Simulation summary

Task: estimate the DFT (PBEsol) result for substitutional zirconium on the calcium site in CaNi₃Si₂ (space group P6/mmm) (1/6 substitution).
Answer: average DOS within approximately ±0.4 eV of the Fermi level 0.589 states/eV per atom

Task: estimate the r2SCAN meta-GGA result for ScIrCoIn (space group F4̄3m).
Answer: average DOS within approximately ±0.4 eV of the Fermi level 0.376 states/eV per atom

Task: estimate the rVV10 result for TaMo3S4Se4 (space group Pm).
Answer: average DOS within approximately ±0.4 eV of the Fermi level 0.334 states/eV per atom

Q: What does SOGGA give for ZrV₂SnSe₈ (space group P2/m)?
A: The average DOS within approximately ±0.4 eV of the Fermi level is 0.635 states/eV per atom, the degree of spin polarisation around EF is 58.80 % and the max. atomic spin moment ms is 1.293 Bohr magnetons.

Q: What does DFT-LDA give for Zr substituting for Hf (next to 1 C and 5 N) in Hf2Ti3CN4 (space group I4mm) (25% Zr)?
A: The average DOS within approximately ±0.4 eV of the Fermi level is 0.369 states/eV per atom.

Q: What does TM give for Be substituting for Pt in PtTe (space group R-3m) (1 in 14)?
A: The average DOS within approximately ±0.4 eV of the Fermi level is 0.459 states/eV per atom.

Q: What does DFT (PBEsol) give for a neutral scandium vacancy defect (site 1 of 2) in Sc₃Mn₂PdGe₃ (space group Amm2) (36-atom host supercell) (remark: not the ground state)?
A: The average DOS within approximately ±0.4 eV of the Fermi level is 0.756 states/eV per atom, the degree of spin polarisation around EF is -25.21 %, the net magnetic moment of the simulation cell (spin only) is 19.02 Bohr magnetons and the max. atomic spin moment ms is 2.525 Bohr magnetons.

Q: What does DFT (PBEsol) give for neutral antisite aluminum on the scandium sublattice in YSc₂Al (space group P4/mmm) (32-atom host supercell)?
A: The average DOS within approximately ±0.4 eV of the Fermi level is 1.137 states/eV per atom.

Q: What does HSE06 hybrid DFT give for La₃O₈ (space group P3̄1m)?
A: The average DOS within approximately ±0.4 eV of the Fermi level is 0.796 states/eV per atom.

Q: What does DFT-LDA give for Sn substituting for Ag in B11 TiAg (space group P4/nmm) (1 in 16)?
A: The average DOS within approximately ±0.4 eV of the Fermi level is 0.631 states/eV per atom.

Q: What does r2SCAN meta-GGA give for a neutral Ni vacancy in Ni3AgIn2 (space group P-6m2) (36-atom cell)?
A: The average DOS within approximately ±0.4 eV of the Fermi level is 0.703 states/eV per atom.

Task: estimate the DFT (PBEsol) result for substitutional gallium on the aluminum site (site 1 of 2) in Mg₂Al₃B₁₀ (space group P6/mmm) (8.33% Ga substitution).
Answer: average DOS within approximately ±0.4 eV of the Fermi level 0.112 states/eV per atom

Task: estimate the DFT-LDA result for Hf₃Zr₃CN₅ (space group P3m1).
Answer: average DOS within approximately ±0.4 eV of the Fermi level 0.282 states/eV per atom

Task: estimate the rev-vdW-DF2 result for a neutral Pt vacancy (next to 6 Ir and 6 Pt) in Ir4Pt5 (space group I4/mmm) (27-atom cell).
Answer: average DOS within approximately ±0.4 eV of the Fermi level 1.307 states/eV per atom

Q: What does r2SCAN meta-GGA give for Mg₂MnRh₃ (space group P4/mmm)?
A: The average DOS within approximately ±0.4 eV of the Fermi level is 0.664 states/eV per atom and the max. atomic spin moment ms is 3.903 Bohr magnetons.

Q: What does vdW-DF2 give for neutral antisite copper on the phosphorus sublattice in NpCuPO (space group P4/nmm) (32-atom host supercell)?
A: The average DOS within approximately ±0.4 eV of the Fermi level is 0.937 states/eV per atom, the degree of spin polarisation around EF is 90.40 %, the net magnetic moment of the simulation cell (spin only) is 26 Bohr magnetons and the max. atomic spin moment ms is 3.329 Bohr magnetons.